Calculated properties

When the (011) surface of HfGeSe4 (P21/c) is calculated with r2SCAN+rVV10, the ionisation energy is 6.16 eV.

We ran r2SCAN+U on the (001) face of iron(III) arsenate (FeAsO4) (P-1) and found that its ionisation energy is 8.09 eV.

When a (110)-oriented Cs2NaBiO3 surface (P213) is calculated with r2SCAN, the ionisation energy is 3.80 eV.

We ran r2SCAN+U on the (100) surface of GaCrO3 (C2/c) and found that its ionisation energy is 6.27 eV.